* Ti₂Nb₂NiAl₇ in Imm2: PET-OMat-S (machine-learned potential) minimum optical phonon frequency ω_min at the Γ point (imaginary modes negative) 86.82 cm⁻¹
* Mn₄Co₃Ni in I4/mmm: MEAM (force field) minimum optical phonon frequency ω_min at the Γ point (imaginary modes negative) 50.61 cm⁻¹
* Hf2In2C in R-3m: DFT-PBEsol minimum optical phonon frequency ω_min at the Γ point (imaginary modes negative) 52.46 cm⁻¹
* AgPt4Zn3 in I4/mmm: MACE-MPA-0 (machine-learned potential) minimum optical phonon frequency ω_min at the Γ point (imaginary modes negative) 60.75 cm⁻¹
* C₄H₃BrN₂ in P2₁/c, at 2 gigapascals: r2SCAN+D3(BJ) minimum optical phonon frequency ω_min at the Γ point (imaginary modes negative) 31.59 cm⁻¹
* Sr₃CoN₃ in Cmcm: MACE-MPA-0 (machine-learned potential) minimum optical phonon frequency ω_min at the Γ point (imaginary modes negative) 78.01 cm⁻¹
* Mn₂CoGe in P4/mmm: MACE-MPA-0 (machine-learned potential) minimum optical phonon frequency ω_min at the Γ point (imaginary modes negative) 143.8 cm⁻¹
* YInCO in P6₃mc: DFT-PBEsol minimum optical phonon frequency ω_min at the Γ point (imaginary modes negative) 55.90 cm⁻¹, energy at which optical absorption first reaches 10 per micrometre 2.741 eV, R(589 nm) 29.36 %, n(589 nm) 3.357, 589 nm extinction coefficient 0.157, n(193 nm) 2.205
* LaCdPO in R3̄m: SevenNet-0 (machine-learned potential) minimum optical phonon frequency ω_min at the Γ point (imaginary modes negative) 63.09 cm⁻¹
* YIr₃Si₂ in P6/mmm: DFT (LDA) minimum optical phonon frequency ω_min at the Γ point (imaginary modes negative) 46.70 cm⁻¹
* HgTa₂O₆ in P4₂/mnm: MACE-MPA-0 (machine-learned potential) minimum optical phonon frequency ω_min at the Γ point (imaginary modes negative) 46.94 cm⁻¹
* Li₃AuS₂ in R32: MACE-MPA-0 (machine-learned potential) minimum optical phonon frequency ω_min at the Γ point (imaginary modes negative) -104.5 cm⁻¹
* Ti4CuAl5 in P4/mmm: EAM (force field) minimum optical phonon frequency ω_min at the Γ point (imaginary modes negative) 42.79 cm⁻¹
* Sr₃Fe₂O₄F₂ in I4/mmm: DFT-PBEsol minimum optical phonon frequency ω_min at the Γ point (imaginary modes negative) 45.25 cm⁻¹
* Nb₃Mo₅ in Imm2: PET-OMAD-S (machine-learned potential) minimum optical phonon frequency ω_min at the Γ point (imaginary modes negative) 102.0 cm⁻¹
* CrCu₂ in I4/mmm: SG4 (remark: not the ground state; doubtful) minimum optical phonon frequency ω_min at the Γ point (imaginary modes negative) 143.6 cm⁻¹